compound & symmetry & system & theory & remark & result & expt. \\
\hline
As$_2$IrLa & R$\bar{3}$m & neutral As-on-Ir antisite defect, 32-atom cell, from the pure elements & HSE06 hybrid DFT & doubtful: it includes the strain energy of another functional's geometry & formation energy 3.27 eV & - \\
Al$_2$O$_5$Si & Pnnm & substitutional Bi impurity at the Al site (6-fold site), 1 in 8 & HSE06 hybrid DFT & - & computed widest gap near the Fermi level 4.970 eV; computed gap between filled and empty levels 4.970 eV & undoped Al2O5Si (andalusite, Pnnm): band gap = 9.2 eV (300 K, normal-incidence specular reflectance) \\
Ni$_2$SnTe$_2$ & P6$_3$/mmc & isolated sheet, 1 layer & r2SCAN+D3(BJ) & - & cleavage energy 0.63 J/m2 & - \\
Ti2Pt3 & Cmcm & (001) surface, 9.2 Å film & SG4 & doubtful: it includes the strain energy of another functional's geometry & surface energy 1.84 J/m2 & - \\
Ge$_3$HfSiW & C2 & - & r2SCAN meta-GGA & - & reflectance at 589 nm 52.79 %; refractive index at 589 nm 4.404; extinction coefficient at 589 nm 2.847; refractive index at 193 nm 1.929; extinction coefficient at 193 nm 3.167 & - \\
NiPt$_2$Sc$_4$Zn & R$\bar{3}$m & substitutional Zr impurity at the Sc site (14-fold site), 1 in 16 & r2SCAN+SOC & - & substitution energy 0.52 eV & - \\
Li3NbO4 & I-43m & Mo substituting for Nb, 1 in 4 & DFT-LDA & doubtful: it includes the strain energy of another functional's geometry & substitution energy 3.38 eV & - \\
AgAl$_4$ (101) surface & I4/mmm & 11.4 Å film & EAM (force field) & - & surface energy 1.07 J/m2 & - \\